Computed values

aqueous [TiO(C2H4O2)2(H2O)3]²⁺, distorted octahedral, singlet, ligand bound by 2 carboxyl O, protonated at carboxyl O ×2; ligand, in any protonation state: acetate by B3LYP-D4/C-PCM with no outer waters => highest harmonic frequency 3808 cm-1
amorphous In-Ga-O with In:Ga = 1:2, O atom (bonded to 3 Ga; 2.87 Å from the defect) at an O vacancy holding one H (charge +1; as H on metal; the missing O was bonded to 1 In and 3 Ga; nearest metals Ga at 1.9 Å, Ga at 1.9 Å, Ga at 2.2 Å, In at 2.3 Å and Ga at 3.4 Å) by r2SCAN meta-GGA (remark: such values missed their lab check; a learned potential made the glass) => C_Q (e²qQ/h) of ¹⁷O -4.88 MHz, asymmetry ηQ of the quadrupole coupling tensor 0.70
Fe on Si's site near the interface of pseudomorphic Si0.75Ge0.25 on Si(001), Si0.75Ge0.25 side of interface 1, depth 2.1 Å, 4 Si first neighbours by r2SCAN meta-GGA (remark: one site in one model) => (0/-1) charge transition level above the VBM of Si0.75Ge0.25 0.23 eV
zinc blende AlN co-doped with 8.33% Sr and 8.33% Ge on the cation sites, zero external stress, random alloy modelled by one Al40Sr4Ge4N48 SQS by r2SCAN meta-GGA (remark: not checked against measurements) => a-axis lattice parameter 4.469 Å
amorphous In-Ga-O with In:Ga = 2:1, Ga atom (neighbours O at 1.91, 1.91, 1.91 and 2.12 Å; H at 1.67 Å; nearest metal In at 3.13 Å; 1.67 Å from the defect) at an O vacancy holding two H (charge 0; as two H on metals; the missing O was bonded to 1 In and 2 Ga; nearest metals Ga at 1.9 Å, Ga at 2.0 Å, In at 2.5 Å, In at 3.1 Å and In at 3.3 Å) by r2SCAN meta-GGA (remark: not checked against measurements; a learned potential made the glass; with the core hole its sign may differ) => initial-state Ga 1s core-level shift (CLS) from the mean Ga binding energy in the defect-free film 0.11 eV, initial-state contribution to the Ga 1s binding energy shift, referenced to the same atom with no defect present 0.45 eV
SiH2I2 on 4H-SiC(0001) terminated by one H atom per surface Si atom, undissociated, 1.02 molecules/nm² by r2SCAN+rVV10 => shortest nonbonded distance from I of the adsorbed species to H of the substrate surface 3.39 Å, largest change in Si-H bond length on adsorption 0.002 Å, largest change in I-Si bond length on adsorption 0.002 Å
zinc-blende GaAs (F-43m), Ga on As's site next to interstitial Li, charge -1, C3v symmetry, atom: the defect's Li, with 7 Ga and 3 As as neighbours by r2SCAN meta-GGA => Einstein wavenumber ν̃_E in the stiffest direction with the remaining atoms held fixed 397 cm-1, Einstein wavenumber along the intermediate principal axis (all other atoms fixed) 340 cm-1, lowest principal Einstein frequency of the atom with the rest of the lattice held fixed 337 cm-1
gas-phase dissociation MgH(NEt2) → MgH + NEt2 by r2SCAN-D4//ωB97X-D3(BJ) (remark: not checked against measurements) => 0 K bond dissociation energy 2.79 eV
hydroxylated m-HfO2(001) slab with 7.6 bridge-bonded OH per nm² of surface, S atom (bonded to 2 H, and to Hf of the surface; donating 2 H bonds to O) of intact adsorbed H2S, adsorption density 0.95 nm⁻² by r2SCAN ΔSCF on r2SCAN+rVV10 geometries (remark: its lab check passed, but had no case like this) => binding energy Eb of the sulfur 2p3/2 level with respect to the vacuum level of the surface without adsorbates (calibrated to one measured line) 168.82 eV
amorphous In-Ga-Zn oxide (In:Ga:Zn = 10:1:1), O atom (bonded to 3 In; 3.26 Å from the defect) at an O vacancy (charge 0; the missing O was bonded to 2 In and 1 Ga; nearest metals In at 1.7 Å, Ga at 1.8 Å, In at 2.6 Å, Zn at 3.7 Å and Ga at 3.8 Å) by r2SCAN meta-GGA (remark: such values missed their lab check; a learned potential made the glass) => C_Q (e²qQ/h) of ¹⁷O 5.67 MHz, asymmetry ηQ of the quadrupole coupling tensor 0.53
amorphous Ta40W35Si25 with one Ta atom replaced by Ge, avg. over sites by r2SCAN meta-GGA (remark: not checked against measurements; a learned potential made the glass; only 1 site gave a value; sites were chosen for an easy hop of the host's atom) => solute–vacancy binding energy for an adjacent Ta vacancy (positive = attraction) 0.31 eV, hopping barrier to a neighbouring vacant Ta site 0.13 eV, vacancy-hop activation energy relative to Ta self-diffusion (migration barrier difference minus binding energy) -0.66 eV
(101) α-cristobalite SiO2 bearing 4.9 OCH3 groups per nm², etch step (*O)3Si(OCH3) + H2O(g) → (*O)2Si(OCH3)(OH) + *OH (H2O breaking the Si-O back bond), 1.63 nm² slab model by r2SCAN+rVV10 (remark: this method missed its lab check on barriers) => intrinsic activation barrier (referenced to the adsorbed reactants) 1.73 eV, saddle-point energy relative to the separated-reactant asymptote 1.24 eV, reverse barrier 1.07 eV
bare Ta(110), Si atom (in C3H9Si; bonded to 3 C, and to 3 Ta of the surface) of reacted SiMe3Cl (split into C3H9Si (on Ta) and Cl (on Ta)), coverage 0.81 per nm² by r2SCAN ΔSCF on r2SCAN+rVV10 geometries (remark: its lab check passed, but had no case like this; other products may be lower) => BE(Si 2p3/2) relative to the Fermi edge with single-line experimental calibration 99.77 eV
6-coordinate surface site on α-AlF3(01-12), ligand transfer F* + Al(CH3)3 → CH3* + AlF(CH3)2, which hands CH3 to a top Al atom (originally bonded to 6 F; already with 1 CH3 in place of as many F), A = 1.92 nm² per surface cell by HSE06-D3(BJ)//r2SCAN+rVV10 (remark: not checked against measurements; the ligand ends on another atom) => overall reaction energy, separated reactants to separated products 0.76 eV
hydroxylated α-Al2O3(0001) slab carrying 15.3 bridging OH groups per square nanometre, reaction O-H* + P(NMe2)3 → O-P(NMe2)2* + HNMe2 (first ligand exchange), lateral cell size 1.37 nm² by transition-state theory on rev-vdW-DF2//r2SCAN+rVV10 (remark: r2SCAN+rVV10 missed its lab check on barriers; a lower path may exist) => log10(kf/s⁻¹) at 100 °C starting from the adsorbed pre-reaction complex -15.8, log10(kf/s⁻¹) at 200 °C starting from the adsorbed pre-reaction complex -9.9, log10(kf/s⁻¹) at 300 °C starting from the adsorbed pre-reaction complex -6.0, log10(kf/s⁻¹) at 400 °C starting from the adsorbed pre-reaction complex -3.3
a 2-atom Ir cluster on bare C54-TiSi2(001), lowest form found, including any reaction with the surface by r2SCAN+rVV10 (remark: this method missed its lab check; it reacts with the surface, and a lower structure may well be missing; the thin slab distorts; the surface is metastable, as it has a lower form) => formation energy per atom relative to the bulk metal -1.78 eV
centrosymmetric orthorhombic Pbcn HfO2 with O vacancies, not charge-compensated, on 1.56% of the O sites, sharing the in-plane lattice of the polar phase's (001) film at 0% biaxial strain, in the orientation where its own energy is lowest, Hf32O63 computational cell by HSE06 on r2SCAN+rVV10 geometries (remark: not checked against measurements) => theoretical band gap (counting any defect levels) 2.79 eV
cubic diamond (C), selenium on a lattice site (SeC), charge +1, spin 1/2, about Cs symmetry, nucleus: C with 3 C at 1.52 to 1.53 Å and 1 Se at 1.84 Å, 1.84 Å from the atom with the most spin by DD-PBE0 on HSE06 geometries => carbon-13 contact hyperfine coupling 69.4 MHz, ¹³C anisotropic hyperfine parameter b (A∥ = a + 2b) 3.03 MHz, Voronoi atomic spin population ρ 0.027 electrons
orthorhombic Cu3Al (Pmmn), free-standing 0.98 nm diameter [001] nanowire, transport along the wire at 300 K, repeat unit Al7Cu21 (28 atoms), axes chosen so that a is shorter than b by PBEsol on rescaled r2SCAN geometries (remark: not checked against measurements) => ballistic quantum conductance at ΔEF = -0.2 eV 7.32 G₀, ballistic quantum conductance at ΔEF = -0.1 eV 7.79 G₀, ballistic quantum conductance at ΔEF = +0.1 eV 6.87 G₀, ballistic quantum conductance at ΔEF = +0.2 eV 6.52 G₀
amorphous Ga2O3, O atom (bonded to 3 Ga at 1.84 to 1.88 Å), defect-free, quenched sample 7 by r2SCAN with semicore states (remark: such values missed their lab check; a learned potential made the glass) => C_Q (e²qQ/h) of ¹⁷O 5.74 MHz
InSb(110) clean surface, reaction PH3(g) → PH2* + H* (dissociative adsorption; PH2 goes to the In atom and H to the Sb atom) at two bonded surface atoms (bare In and bare Sb), lateral cell area of 1.80 nm² by r2SCAN+rVV10 (remark: not checked against measurements) => pre-reaction adsorption energy, negative when bound -0.66 eV, overall reaction energy, from the separated reactants to the product -0.22 eV
perovskite BaTiO3 with 4 Na for Ba and 4 Ta for Ti in 8 formula units, one quasi-random cell, stress-free, space group Cc, pseudocubic axes a ≤ b ≤ c, single domain at 0 K and fixed strain by DFT (PBEsol) (remark: the same calculation in r2SCAN+rVV10 missed its lab check; the cell is polar, so this may be a frozen ferroelectric's response) => minimum principal static relative permittivity 94.4, intermediate principal static dielectric constant 121, largest principal static dielectric constant 128
reaction Co(tmeda)Cl2* + Si* → Co(tmeda)Cl* + SiCl* on Si-terminated CoSi2(111), tmeda: tetramethylethylenediamine by harmonic transition-state theory on RPBE//rev-vdW-DF2 (remark: the barrier may be too low, as DFT didn't follow the whole path) => common logarithm of the rate constant of the back reaction in s⁻¹ per site, at 300 °C and unit coverages 3.2
extra Be atom in organosilicate glass (SiCOH) with CH2 as a quarter of its bridges, q = +1, midgap Fermi level, mean over the most stable site in each supercell by r2SCAN meta-GGA (remark: not checked against measurements; the glass is a bond-switching model) => E_sol vs. bulk Be 2.07 eV, E_sol (ref. free Be atom) -1.73 eV
one W interstitial in phosphorus-doped silica glass with one P per eight Si, q = +1, midgap Fermi level, mean over the most stable site in each supercell by HSE06 on r2SCAN geometries (remark: not checked against measurements; the glass is a bond-switching model) => E_sol (ref. free W atom) -3.61 eV
dissociation of adsorbed HCOOH to adsorbed HCO and OH on the Mo(110) surface with (CH3)3CN preadsorbed at a coverage of 1.7 nm⁻², lateral cell area: 1.75 nm² by rev-vdW-DF2 (remark: not checked against measurements) => ΔE_rxn (species adsorbed separately) -1.52 eV
wet-etch reaction in which liquid water breaks the Si-Si bond of silicon modeled as a Si(SiH3)F2-SiH3 cluster, direct path (no adduct), 1 extra explicit water, pure water by r2SCAN-D4/SMD//B3LYP-D4 (remark: this method missed its lab check) => Gibbs free energy of the reactant complex relative to the separated reactants at 25 °C 18.1 kJ mol⁻¹, G_rel(TS) referenced to separated reactants, Si-O bond making, Si-Si bond breaking plus H transfer, 25 °C 101.9 kJ mol⁻¹, Gibbs free energy change from the separated reactants to the product complex at 25 °C -101.3 kJ mol⁻¹
cubic BN (F-43m), cleavage on the (100) plane, cleaved between atomic layers 0.90 Å apart, one surface B-terminated and the other N-terminated by r2SCAN meta-GGA => tensile stress across the cleavage plane when rigidly opened by 1.05 Å 102.0 GPa, tensile stress across the cleavage plane when rigidly opened by 1.4 Å 40.2 GPa, tensile stress across the cleavage plane when rigidly opened by 1.9 Å 17.3 GPa, tensile stress across the cleavage plane when rigidly opened by 2.6 Å 7.70 GPa, tensile stress across the cleavage plane when rigidly opened by 3.6 Å 0.87 GPa
amorphous multicomponent oxide with In, Ga and Zn cations in a mole ratio of 2:1:3, O vacancy with one H 2.9 Å away (charge 0; as H on metal; the missing O was bonded to 3 In; the metals nearest to the vacant site are In at 2.1 Å, In at 2.5 Å, In at 2.6 Å, Ga at 2.7 Å and Ga at 3.1 Å) by HSE06 on r2SCAN geometries (remark: not checked against measurements; a learned potential made the glass; the structure isn't a minimum in HSE06; it may ionize in a larger cell; this form is never the stable one in HSE06) => rms width of the whole ESR spectrum from In, Ga and H hyperfine coupling 518.9 mT, root-mean-square width of the entire electron spin resonance spectrum arising from indium, gallium and hydrogen hyperfine interactions (neglecting the nucleus that broadens it most) 25.4 mT, spin participation ratio (as a fraction of a cell of about 160 atoms) 0.030
tetragonal Os2Al3 (I4/mmm), free-standing 3.09 nm thick (101) film, 51 atomic planes, both surfaces truncated at the Al plane 0.59 Å above the next Al plane by PBEsol on rescaled r2SCAN geometries (remark: functionals differ widely on its moments) => DOS at EF 0.362 states/(eV atom)
non-crystalline HfO2 layer over a non-crystalline InGaZn4O7 underlayer, O atom (bonded to 3 Hf at 2.04 to 2.21 Å; 1.8 Å into the amorphous HfO2 from the interface) in a stack by PBEsol ΔSCF on HSE06 geometries (remark: atoms' shifts narrowly missed their lab check; one small model of the interface) => O 1s chemical shift from the average binding energy in the bulk-like region of the amorphous HfO2 0.05 eV, O 1s BE shift due to initial-state effects, relative to the average BE inside the a-HfO2 layer 0.10 eV, final-state screening component of the O 1s XPS shift from the mean line in the bulk-like region of the amorphous HfO2 -0.05 eV
P at the Σ7 (0001) twist grain boundary in hcp Ru, substituting for Ru, 0.75 solute atoms per nm² by PBEsol + Landauer transport (remark: the same calculation in r2SCAN missed its lab check on pure metals' clean boundaries; may not be converged) => increase in resistance-area product over the clean boundary 0.006 fΩ m², specific resistance 0.631 fΩ m², mean electron reflectivity 51.4 %, ballistic Landauer conductance per unit area 0.8144 ×10¹⁵ S/m²